First-principles data

At the rev-vdW-DF2 level, CH3F adsorbed on Si-terminated Mo3Si(110) (remark: this method missed its lab check on binding energies) shows a harmonic Gibbs free energy of adsorption at 10 Pa and 200 °C of 0.76 eV, a harmonic Gibbs free energy of adsorption at 10 Pa and 300 °C of 0.96 eV and a harmonic Gibbs free energy of adsorption at 10 Pa and 400 °C of 1.17 eV.
At the rev-vdW-DF2//r2SCAN+rVV10 level, the reaction Ru(dmbd)(CO)3 → Ru(dmbd)(CO)2* + CO* (Ru(dmbd)(CO)3 = tricarbonyl(2,3-dimethylbutadiene)ruthenium) on TiN(100) (clean surface) (simulation cell cross-section 1.16 nm²) (remark: r2SCAN+rVV10 missed its lab check on barriers) shows an activation barrier from the adsorbed state of 0.70 eV and a transition-state energy referenced to the reactants at infinite separation of -0.56 eV.
At the r2SCAN+rVV10 level, the reaction AsH3(g) → AsH2* + H* (dissociative adsorption) at two bonded surface atoms (bare Ge and bare Ge) on otherwise H-covered Si(110) (1.25 nm² cell) shows an As–Ge distance for the bond formed in the reaction, in the product of 2.46 Å and a H–Ge distance for the bond formed in the reaction, in the product of 1.54 Å.
At the r²SCAN level, the C-Ti pair (CO–TiGa) in beta-gallia (C2/m) (minimum-energy configuration at every charge state) (remark: the pair may not be bound; not checked against measurements) shows a relaxation volume in charge state +3 with the Fermi level at the valence band maximum of 7.9 Å³, a ΔV_rel (q = +3, E_F = E_C) of 29.5 Å³, a dE_f/dε_∥ ((001) biaxial strain, tension positive, charge state +3, E_F = E_VBM) of -39 meV/% and a slope of defect formation energy vs. tensile strain, uniaxial stress along [100], charge +3, Fermi level at the valence band edge of 54 meV/%.
At the HSE06 on r2SCAN geometries level, an O atom (bonded to 1 In, 1 Ga and 1 Zn; 3.98 Å from the defect) at interstitial H (charge +1; as a hydroxyl; nearest metals In at 2.6 Å, In at 2.7 Å, Ga at 3.0 Å, Ga at 3.1 Å and Zn at 3.1 Å) in a-InGaZnO4 at a low density of 5.24 g/cm³ (remark: such values missed their lab check; a learned potential made the glass; the sign means little, as η is near 1) shows a NQCC C_Q for ¹⁷O of -4.79 MHz.
At the ωB97M-V//ωB97X-D3(BJ) level, the gas-phase reaction Ru(C2H5)Cp(CO)2 + Si(O)(OSiH3)3 → Ru(CH3CH)Cp(CO)2 + Si(OH)(OSiH3)3 (second reactant: a molecular model of a non-bridging oxygen, which is an Si-O radical; surface modeled: silica) (remark: not checked against measurements) shows a molar reaction enthalpy Δ_rH at T = 298 K of -103.6 kJ/mol, a molar Gibbs energy change on reaction at 100 °C and a pressure of 1 bar of -105.4 kJ/mol, a molar Gibbs energy change on reaction at 200 °C and a pressure of 1 bar of -106.3 kJ/mol, a molar Gibbs energy change on reaction at 300 °C and a pressure of 1 bar of -107.3 kJ/mol and a molar Gibbs energy change on reaction at 400 °C and a pressure of 1 bar of -108.6 kJ/mol.
At the HSE06 on r2SCAN geometries level, an O atom (bonded to 1 In and 3 Zn; 3.06 Å from the defect) at interstitial H (charge -1; as a hydroxyl; nearest metals Zn at 2.5 Å, Zn at 2.6 Å, Zn at 2.7 Å, Ga at 2.8 Å and Ga at 2.8 Å) in amorphous InGaZnO_x (In/Ga/Zn molar ratio 1/3/6) (remark: such values missed their lab check; a learned potential made the glass; metals trap two of the electrons, and in HSE06 such forms are almost never as stable as charge +1) shows a NQCC C_Q for ¹⁷O of -1.85 MHz.
According to harmonic transition-state theory on RPBE//rev-vdW-DF2, the formation of Al(N(CH3)2)(Me-amd)* and N(CH3)2* from the surface-bound amidinate complex Al(N(CH3)2)2(Me-amd) on the Al/Co-terminated (110) facet of CoAl (Me-amd: N,N'-dimethylacetamidinate) (remark: the program warned about an electronic state; a lower path, on which other bonds change too, may exist; the reactant is unbound in this method, so this means little) has a log10 k_fwd (s⁻¹) at 200 °C of 5.1, a log10 k_fwd (s⁻¹) at 300 °C of 6.3 and a log10 k_fwd (s⁻¹) at 400 °C of 7.2.
At the LDA level, a (111) superlattice of perovskite SrTiO3 and SrZrO3 (2 and 2 cation planes in turn, stress-free, space group Pc, pseudocubic axes a ≤ b ≤ c, single domain at 0 K and fixed strain) (remark: the same calculation in r2SCAN+rVV10 missed its lab check; omits the quantum motion that keeps real SrTiO3 non-polar) shows a lowest principal static dielectric constant of 68.1, a second-largest principal static dielectric constant of 95.1 and a static relative permittivity ε_r (maximum principal value) of 120.
According to PBE0-D3(BJ)//ωB97X-D3(BJ), the gas-phase ion-pair formation e⁻ + SeCl(SMe) → SeCl⁻ + SMe⁺ + e⁻ (remark: not checked against measurements) has a 0 K thermochemical threshold energy of 9.25 eV.
At the r2SCAN with HSE06 band edges level, a P atom occupying an O lattice site (PO) in Si2ON2 (disilicon dinitride oxide) (Cmc2_1) (remark: the host's gap may be too narrow; this method missed its lab check) shows an ε(1+/0) − E_v of 1.15 eV, an E_c − ε(1+/0) of 5.47 eV, an ε(0/1-) − E_v of 3.06 eV and an E_c − ε(0/1-) of 3.55 eV.
At the ωB97M-V//ωB97X-D3(BJ) level, gaseous SnF2Cl (name: chlorodifluorotin) shows a Sn-centred 5s character of the orbital holding the additional electron in the structurally relaxed anion of 38 %, a Cl-centred 3p character of the orbital holding the additional electron in the structurally relaxed anion of 22 %, a Sn-centred 5p character of the orbital holding the additional electron in the structurally relaxed anion of 20 %, a F-centred 2p character of the orbital holding the additional electron in the structurally relaxed anion of 17 % and a r_rms of the extra electron's orbital in the relaxed anion of 2.0 Å.